DFT results

DFT (PBEsol) gives alpha-SnPbF4 a cell volume per atom of 16.1 Å³ per atom.
r2SCAN+rVV10 gives SbAsI6 (R3) a volumetric mass density of 5.08 g cm⁻³, a signed distance to the hull of all other phases (positive above) of 5 meV atom⁻¹ and a cohesion energy of 2.10 eV atom⁻¹.
r2SCAN meta-GGA predicts that VBa2N3 (Cmce) has a cell volume per atom of 18.5 Å³ per atom.
r2SCAN meta-GGA predicts that Hf5Ge3Si (P6_3/mcm) has a bulk modulus of 141 GPa.
r2SCAN meta-GGA predicts that SrTaOF5 (Pmmn) has a cell volume per atom of 13.3 Å³ per atom.
r2SCAN meta-GGA gives CaCd2Si2I6F8 (P-3) an E_form of -2.29 eV atom⁻¹.
r2SCAN meta-GGA predicts that Zr3CS4 (0001) (R-3m) has a surface energy per unit area of 0.04 J m⁻².
r2SCAN meta-GGA predicts that Au2Zr2N (R-3m) has a total magnetic moment per atom of 0.00 Bohr magnetons per atom.
r2SCAN meta-GGA gives Pb3GeO5 (Pmc2_1) an elastic shear modulus of 32 GPa and an E of 75 GPa.
r2SCAN meta-GGA gives Bi2Zr10Sr2N5 (I-4m2) a cell volume per atom of 19.9 Å³ per atom.
DD-r2SCANH with spin-orbit coupling predicts that MgCuAgSiTe4 (Pc) has a computed Eg of 1.70 eV.
r2SCAN+rVV10 gives Sc24KTe27 (P-62m) a total magnetic moment per atom of 0.00 Bohr magnetons per atom.